Task: estimate the DFT (r2SCAN) result for Al on N's site in a stack of amorphous HfO2 between TiN(001) electrodes (2.6 Å from the electrode's outer plane at interface 1, at a site bonded to 5 Ti, 8.6×10¹³ per cm²) (remark: one site in one model; the defect moves or rebonds away from this site; includes a wider rearrangement of the stack; only its sign was checked against measurements).
Answer: change in electron barrier height, ΔΦB,n (positive = higher EWF) -0.09 eV